Al replacing Ni at the Σ11 (113)[1-10] STGB in fluorite-structure NiSi2 (substituting on the most open Ni site, one solute atom per 0.72 nm²) was studied in r²SCAN (remark: not checked against measurements), where its solute segregation energy, referenced to a substitutional site in bulk NiSi2 (negative values favour segregation) equals -0.52 eV.
S substituting for Ni at the coincidence interface of Si-terminated NiSi2(111) with Ti-terminated TiN(111) (substituting on the most open Ni site, one solute atom per 0.88 nm², matched at 7:12 surface cells, rotated by 10.9°, TiN strained by -2.8% and -2.8%) was studied in r²SCAN (remark: not checked against measurements; an idealized interface, with no sites tried inside the TiN; the solute relaxes over 1 Å off that site), where its solute segregation energy, referenced to a substitutional site in bulk NiSi2 (negative values favour segregation) equals -2.68 eV.
S substituting for Si at the metastable form of the coincidence interface of Si-terminated NiSi2(111) with O-terminated α-quartz SiO2(0001) (substituting for Si 0.7 Å from the interface plane, one solute atom per 0.88 nm², matched at 7:4 surface cells, rotated by 19.1°, SiO2 strained by 2.4% and 2.4%) was studied in r²SCAN (remark: not checked against measurements; an idealized interface, with no sites tried inside the SiO2; the partner has distorted; the clean interface may be only metastable; the two sides sheared, so it depends on the coverage; the solute relaxes over 1 Å off that site), where its solute segregation energy, referenced to a substitutional site in bulk NiSi2 (negative values favour segregation) equals -1.89 eV.